DFT results

Crystal  Space group  Theory  Result
RhZrTe4  P63/mmc  r²SCAN+rVV10  calculated density 6.98 g/cc; E_hull (compound itself excluded from the hull) 109 meV per atom; E_coh 4.30 eV per atom; density of states at the Fermi energy 0.54 per eV per atom
Sc3Ti4N8  C2/m  r²SCAN  calculated density 4.51 g/cc; E_coh 6.51 eV per atom; density of states at the Fermi energy 0.149 per eV per atom
Ca5Pd3N5  P4/mmm  r²SCAN  calculated density 4.71 g/cc; E_hull (compound itself excluded from the hull) 72 meV per atom; E_coh 4.25 eV per atom; density of states at the Fermi energy 0.36 per eV per atom
CuMoO4  Cmcm  r²SCAN  calculated density 4.85 g/cc; E_hull (compound itself excluded from the hull) 44 meV per atom; E_coh 5.09 eV per atom